Computed values

crystal & space group & case & functional & remark & result \\
\hline
GaAs & F$\bar{4}$3m & under a constant hydrostatic pressure of 4 GPa, in shear on (111) along [11-2], other stresses relaxed, stress and strain counted from the hydrostatic state & r²SCAN & - & minimum phonon frequency over q-points commensurate with a small supercell at a shear strain of 24.5% (excluding acoustic modes at Γ, imaginary given as negative) 1.83 THz \\
TiN & Fm$\bar{3}$m & under a constant hydrostatic tension of 2 GPa, in tension along [111], other stresses relaxed, stress and strain counted from the hydrostatic state & r²SCAN & - & lowest phonon frequency at 10% tensile strain (small-supercell wavevectors, translational modes excluded, negative if imaginary) 2.76 THz; lowest phonon frequency at 12.5% tensile strain (small-supercell wavevectors, translational modes excluded, negative if imaginary) 1.79 THz \\
InP & F-43m & under a constant hydrostatic pressure of 8 GPa, in tension along [100], other stresses relaxed, stress and strain counted from the hydrostatic state & r²SCAN & - & lowest phonon frequency at 12.5% tensile strain (small-supercell wavevectors, translational modes excluded, negative if imaginary) 1.62 THz; lowest phonon frequency at 17.5% tensile strain (small-supercell wavevectors, translational modes excluded, negative if imaginary) 1.67 THz \\
HfO$_{2}$ & P2$_{1}$/c & baddeleyite structure, axes a < b < c, β = 100°, in compression along [001], other stresses relaxed & r²SCAN & - & minimum phonon frequency over q-points commensurate with a small supercell at a compressive strain of 16% (excluding acoustic modes at Γ, imaginary given as negative) 2.93 THz; minimum phonon frequency over q-points commensurate with a small supercell at a compressive strain of 18% (excluding acoustic modes at Γ, imaginary given as negative) 3.55 THz \\
Al & Fm$\bar{3}$m & in compression along [100], other stresses relaxed & r²SCAN & - & minimum phonon frequency over q-points commensurate with a small supercell at a compressive strain of 10% (excluding acoustic modes at Γ, imaginary given as negative) 2.05 THz \\
CoSi2 & Fm-3m & fluorite-type structure, under a constant hydrostatic pressure of 4 GPa, in tension along [111], other stresses relaxed, stress and strain counted from the hydrostatic state & r²SCAN & the structure may change to another form before the highest stress & lowest phonon frequency at 17.5% tensile strain (small-supercell wavevectors, translational modes excluded, negative if imaginary) 2.49 THz; lowest phonon frequency at 22.5% tensile strain (small-supercell wavevectors, translational modes excluded, negative if imaginary) 1.01 THz \\
TiSi$_{2}$ & Fddd & C54 structure, axes b < a < c, in biaxial tension in (100), equal strains in the plane, free along its normal & r²SCAN & - & frequency of the softest non-translational phonon mode in a small supercell under 8% biaxial strain (negative values denote imaginary modes) 3.09 THz \\
C & Fd$\bar{3}$m & under a constant hydrostatic tension of 2 GPa, in tension along [111], other stresses relaxed, stress and strain counted from the hydrostatic state & r²SCAN & - & lowest phonon frequency at 12.5% tensile strain (small-supercell wavevectors, translational modes excluded, negative if imaginary) 13.31 THz \\
NiAl & Pm-3m & in biaxial tension in (100), equal strains in the plane, free along its normal & r²SCAN & - & frequency of the softest non-translational phonon mode in a small supercell under 4% biaxial strain (negative values denote imaginary modes) 2.48 THz; frequency of the softest non-translational phonon mode in a small supercell under 6% biaxial strain (negative values denote imaginary modes) 1.50 THz \\
Ga2O3 & C2/m & β-gallia-type structure, axes b < c < a, β = 104°, in compression along [010], other stresses relaxed & r²SCAN & - & minimum phonon frequency over q-points commensurate with a small supercell at a compressive strain of 8% (excluding acoustic modes at Γ, imaginary given as negative) 2.89 THz; minimum phonon frequency over q-points commensurate with a small supercell at a compressive strain of 10% (excluding acoustic modes at Γ, imaginary given as negative) 2.77 THz \\
WSi2 & I4/mmm & C11b structure, in biaxial tension in (100), equal strains in the plane, free along its normal & r²SCAN & - & frequency of the softest non-translational phonon mode in a small supercell under 6% biaxial strain (negative values denote imaginary modes) 1.82 THz; frequency of the softest non-translational phonon mode in a small supercell under 8% biaxial strain (negative values denote imaginary modes) 0.47 THz \\
MgO & Fm$\bar{3}$m & in tension along [110], other stresses relaxed & r²SCAN & - & lowest phonon frequency at 15% tensile strain (small-supercell wavevectors, translational modes excluded, negative if imaginary) 1.58 THz \\